Simulation summary

Compound  Case  Method  Remark  E_th (thermochemical, 0 K) [eV]
the gas-phase dissociative ionization e⁻ + C2F4 → C2F3⁺ + F + 2 e⁻  parent molecule: tetrafluoroethylene  CCSD(T)//ωB97X-D3(BJ)  a ground state's spin is unsure  15.52
gas-phase ion-pair formation e⁻ + GeMe3(O2CH) → GeMe3⁺ + O2CH⁻ + e⁻  -  PBE0-D3(BJ)//ωB97X-D3(BJ)  not checked against measurements  7.30
gas-phase dissociative ionization e⁻ + TaEtCl4 → TaEtCl3 + Cl⁺ + 2 e⁻  -  r2SCAN-D4//ωB97X-D3(BJ)  not checked against measurements  17.01
gas-phase dissociative ionization e⁻ + [AlMe2(OiPr)]2 → AlMe2(OiPr)⁺ + AlMe2(OiPr) + 2 e⁻  -  r2SCAN-D4//ωB97X-D3(BJ)  not checked against measurements  11.24
the gas-phase dissociative ionization e⁻ + AlH3(NCMe) → AlH3⁺ + MeCN + 2 e⁻  NCMe: acetonitrile  ωB97M-V//ωB97X-D3(BJ)  not checked against measurements  11.23
gas-phase dissociative ionization e⁻ + Co(iPr-amd) → Co⁺ + iPr-amd + 2 e⁻  iPr-amd: N,N'-diisopropylacetamidinato  B2GP-PLYP-D3(BJ)//ωB97X-D3(BJ)  not checked against measurements; spin-contaminated; an electronic state is unsure  10.08
gas-phase dissociative electron attachment e⁻ + GaMe(SMe) → Ga(SMe) + CH3⁻  -  PBE0-D3(BJ)//ωB97X-D3(BJ)  not checked against measurements  1.31
gas-phase dissociative ionization e⁻ + HfCl3(dmp) → HfCl3⁺ + dmp + 2 e⁻  dmp: 3-dimethylaminopropyl  ωB97M-V//ωB97X-D3(BJ)  not checked against measurements  11.99
electron-induced cleavage of a free Si(SiCl3)Cl molecule into neutral SiCl, the SiCl3⁺ fragment ion and 2 outgoing electrons  -  B2GP-PLYP-D3(BJ)//ωB97X-D3(BJ)  not checked against measurements  10.37
the gas-phase dissociative electron attachment e⁻ + AlCpH → AlH⁻ + Cp  -  r2SCAN-D4//ωB97X-D3(BJ)  not checked against measurements  1.96
electron-attachment-induced cleavage of vapor-phase CuHCl into neutral CuH and the atomic chlorine anion  -  B2GP-PLYP-D3(BJ)//ωB97X-D3(BJ)  not checked against measurements  -1.62
gas-phase dissociative ionization e⁻ + Si2Me6 → SiMe2(SiMe3) + CH3⁺ + 2 e⁻  -  CCSD(T)//ωB97X-D3(BJ)  not checked against measurements  13.55
process GeI3(g) + e⁻ → GeI2(g) + I⁺(g) + 2e⁻  -  CCSD(T)//ωB97X-D3(BJ)  not checked against measurements  11.24
O⁻ formation from gas-phase IrO by electron attachment with loss of atomic Ir  -  ωB97M-V//ωB97X-D3(BJ)  not checked against measurements; includes a large, rough spin-orbit shift; a ground state's spin is unsure  3.07
process BaCl2(g) + e⁻ → BaCl(g) + Cl⁺(g) + 2e⁻  -  PBE0-D3(BJ)//ωB97X-D3(BJ)  not checked against measurements  17.89
the gas-phase dissociative ionization e⁻ + GaF3(CO) → GaF3⁺ + CO + 2 e⁻  -  PBE0-D3(BJ)//ωB97X-D3(BJ)  not checked against measurements  14.18